Simulation summary

PtNi3Ge2 (space group P-6m2); DFT (PBEsol); density of states within about 0.2 eV of the Fermi energy 0.612 states/eV per atom
CrCo$_7$ (space group P4/mmm), -1.5% biaxial strain in the (001) plane; DFT (PBEsol) (remark: doubtful); density of states within about 0.2 eV of the Fermi energy 1.247 states/eV per atom; spin polarisation in the vicinity of the Fermi level -50.59 %; maximum local spin moment 1.626 μ_B; strain energy 4.845 meV per atom; mean in-plane normal stress in the tension-positive convention -4.717 GPa
MnFeNi$_6$ (space group P4/mmm); DFT (PBEsol); density of states within about 0.2 eV of the Fermi energy 0.779 states/eV per atom; spin polarisation in the vicinity of the Fermi level -31.19 %; maximum local spin moment 3.232 μ_B
Ti$_3$MoCoAl$_5$ (space group P4mm); N12; density of states within about 0.2 eV of the Fermi energy 0.802 states/eV per atom